{"compound": "CH3OH* decomposition to CH3O* and H* on the (10-15) face of ruthenium carrying 1.8 acetylacetonate groups per square nanometer", "system": "1.69 nm² cell, acac: acetylacetonate", "method": "r²SCAN+rVV10//rev-vdW-DF2", "remark": "the same calculation in rev-vdW-DF2 missed its lab check on clean surfaces' barriers; the barrier may be too high, as the path starts above the reactants' lowest state; any barrier to entering the layer is left out", "apparent activation barrier, referenced to the gas-phase reactant [eV]": -0.34}
{"compound": "MoOCl3* → MoCl3* + O* on Mo(110) precovered with 3.6 C2H5/nm²", "system": "A = 1.12 nm²", "method": "RPBE//rev-vdW-DF2", "remark": "the layer rearranges into a higher form than its reference, and a lower one may exist; only an estimate, as no saddle converged", "apparent activation barrier, referenced to the gas-phase reactant [eV]": -1.61, "E_TS(covered) − E_TS(clean), both relative to the gas phase [eV]": 1.12}